According to r2SCAN, Tm10S19 in P42/n has an energy offset between the first and second valence bands of 0.00 eV. According to r2SCAN, I6O18Rb2Ti in R-3 has an energy offset between the first and second valence bands of 0.13 eV.